Simulation summary

Li2MgF4 (Pbam) was studied in r²SCAN, where its energy of formation equals -3.42 eV per atom. Within r²SCAN, ScTaP2 (P63/mmc) is found to have an energy of formation of -1.22 eV per atom. Ti3Sc2Ca3O12 (P1) was studied in r²SCAN, where its energy of formation equals -3.51 eV per atom. Within r2SCAN+rVV10, CaPb3I8 (R-3m) is found to have an energy of formation of -1.01 eV per atom. SnGa3K (I4mm) was studied in r²SCAN, where its energy of formation equals -0.19 eV per atom. Within r2SCAN+rVV10, LaCaLiSe3 (Cmcm) is found to have an energy of formation of -2.07 eV per atom. AlZnPS (R3m) was studied in r²SCAN, where its energy of formation equals -0.87 eV per atom. AlPtTi2 (Pmmn) was studied in r²SCAN, where its energy of formation equals -0.77 eV per atom. Within r²SCAN, GaRbH4 (I41/amd) is found to have an energy of formation of -0.26 eV per atom. Within r2SCAN+rVV10, PtK2Te2 (Immm) is found to have an energy of formation of -0.93 eV per atom. Within r²SCAN, ThFe2Si2 (I4/mmm) is found to have an energy of formation of -0.54 eV per atom. Within r2SCAN+rVV10, CdBi2Te4 (R-3m) is found to have an energy of formation of -0.32 eV per atom. K2LaNb5O15 (P4/mbm) was studied in r²SCAN, where its energy of formation equals -3.00 eV per atom. Within r²SCAN, LiNbO3-type zinc metastannate (R3c) is found to have an energy of formation of -1.74 eV per atom. Bi2Rb4O5 (P21/m) was studied in r2SCAN+rVV10, where its energy of formation equals -1.51 eV per atom. AlCuGeSiAs4 (I-4) was studied in r²SCAN, where its energy of formation equals -0.22 eV per atom.